{"formula": "BeCdTe2", "sg": "I-42d, no. 122", "xc": "r2SCAN+rVV10", "mass density [g/cm^3]": 5.63, "signed distance to the hull of all other phases (positive above) [meV per atom]": 18, "cohesive energy (E_coh) [eV atom⁻¹]": 3.03}
{"formula": "Ca11CdF12O12W2", "sg": "P1, no. 1", "xc": "r2SCAN+rVV10", "mass density [g/cm^3]": 4.36, "signed distance to the hull of all other phases (positive above) [meV per atom]": 44, "cohesive energy (E_coh) [eV atom⁻¹]": 5.81}
{"formula": "Ba4Mn8O27Sr5Ti", "sg": "R3m, no. 160", "xc": "r2SCAN meta-GGA", "modulus of rigidity [GPa]": 35, "tensile modulus [GPa]": 92}
{"formula": "B6Bi2Hf4Na", "sg": "P-3m1, no. 164", "xc": "r2SCAN meta-GGA", "bulk elastic modulus [GPa]": 74}
{"formula": "Ba2O(130) slab", "sg": "Ibam, no. 72", "xc": "r2SCAN+rVV10", "WF [eV]": 2.43}
{"formula": "Bi2NaTi2W4", "sg": "I4/mmm, no. 139", "xc": "r2SCAN meta-GGA", "formation energy from the elements [eV atom⁻¹]": -0.09}
{"formula": "Cd2PoSe", "sg": "I-42d, no. 122", "xc": "HSE06 hybrid DFT", "mean atomic volume [Å³ per atom]": 33.5}
{"formula": "Ag4AsHg4O16V3", "sg": "C2, no. 5", "xc": "HSE06 hybrid DFT", "calculated E_g [eV]": 2.65}
{"formula": "K2NbO6Ta", "sg": "Amm2, no. 38", "xc": "the study of doping limits (r2SCAN, against HSE06's band edges)", "n-type Fermi-level limit below E_C [eV]": -1.09}
{"formula": "HLi2N", "sg": "Pnma, no. 62", "xc": "HSE06 hybrid DFT", "formation energy from the elements [eV atom⁻¹]": -0.51, "experiment": "HLi2N (cubic): formation enthalpy -221 kJ/mol (298 K)"}
{"formula": "Ba16Cu7LaO48PaTe7", "sg": "Cmmm, no. 65", "xc": "r2SCAN+U", "remark": "the magnetic order is undecided", "maximum local moment m_max [Bohr magnetons]": 0.73, "saturation magnetization [T]": 0.01, "E(lowest non-FM order) − E(FM) [meV per magnetic atom]": -13}
{"formula": "Na9O7P", "sg": "I4/m, no. 87", "xc": "r2SCAN meta-GGA", "calculated E_g [eV]": 2.13}
{"formula": "Dy16O25", "sg": "P1, no. 1", "xc": "r2SCAN meta-GGA", "bulk elastic modulus [GPa]": 151}
{"formula": "bixbyite Al2O3", "sg": "Ia-3", "xc": "DFT (PBEsol)", "total magnetic moment per atom [μ_B/atom]": 0.00}
{"formula": "Cs2NdYTe4", "sg": "P2/m", "xc": "r2SCAN meta-GGA", "remark": "4f moments left out", "total magnetic moment per atom [μ_B/atom]": 0.00}
{"formula": "Si4O7Te", "sg": "P-62c", "xc": "r2SCAN meta-GGA", "formation energy from the elements [eV atom⁻¹]": -2.60}
{"formula": "Rb11SbTe4", "sg": "I4/m, no. 87", "xc": "r2SCAN+rVV10", "mass density [g/cm^3]": 3.38, "signed distance to the hull of all other phases (positive above) [meV per atom]": 1, "cohesive energy (E_coh) [eV atom⁻¹]": 2.39}
{"formula": "AlCo2Ga", "sg": "Fm-3m, no. 225", "xc": "r2SCAN+rVV10", "modulus of rigidity [GPa]": 121, "tensile modulus [GPa]": 297}
{"formula": "orthorhombic CaHfO3", "sg": "Pnma, no. 62", "xc": "r2SCAN meta-GGA", "mean atomic volume [Å³ per atom]": 12.7}
{"formula": "Cl6InV2", "sg": "P2/m, no. 10", "xc": "HSE06 hybrid DFT", "calculated minimum direct band gap [eV]": 1.48}
{"formula": "InNiPr(11-21) slab", "sg": "P-62m, no. 189", "xc": "RPBE", "E_ads(O) from RPBE [eV]": -1.37, "E_ads(N) from RPBE [eV]": -0.61, "difference in energy of adsorption (N minus O) at the GGA-RPBE level [eV]": 0.77}
{"formula": "BaGaO6RaTa(331) slab", "sg": "F-43m, no. 216", "xc": "r2SCAN meta-GGA", "remark": "may be polar", "surface energy γ [J/m^2]": 1.43}
{"formula": "La5Y3O12", "sg": "I212121", "case": "(011) surface", "xc": "r2SCAN meta-GGA", "surface energy γ [J/m^2]": 0.98}
{"formula": "Cu4K3NaSe4", "sg": "P-3m1, no. 164", "xc": "optB86b-vdW", "formation energy from the elements [eV atom⁻¹]": -0.69}
{"formula": "AlBeGaGeN4", "sg": "I-4, no. 82", "xc": "DD-RSH-CAM with spin-orbit coupling", "calculated E_g [eV]": 5.18}
{"formula": "Ag4In2Mg13PbTe20(101) slab", "sg": "I-4, no. 82", "xc": "r2SCAN+rVV10", "remark": "perhaps lowered by a distortion", "surface energy γ [J/m^2]": 0.51}
{"formula": "V6MoSe14", "sg": "R3", "xc": "r2SCAN+D4", "formation energy from the elements [eV atom⁻¹]": -0.82}
{"formula": "DyTm3O6", "sg": "Ia-3", "xc": "r2SCAN meta-GGA", "modulus of rigidity [GPa]": 73, "tensile modulus [GPa]": 191}
{"formula": "C40 Si2V(21-30) slab", "xc": "r2SCAN meta-GGA", "surface energy γ [J/m^2]": 2.31}
{"formula": "AgF6Ta", "sg": "Ia-3, no. 206", "xc": "HSE06 hybrid DFT", "calculated minimum direct band gap [eV]": 5.57}
{"formula": "Ag16In15CmSe16S16", "sg": "P2, no. 3", "xc": "r2SCAN+rVV10", "mean atomic volume [Å³ per atom]": 25.9}
{"formula": "PtZn3", "sg": "Pmmn", "xc": "r2SCAN meta-GGA", "total magnetic moment per atom [μ_B/atom]": 0.00}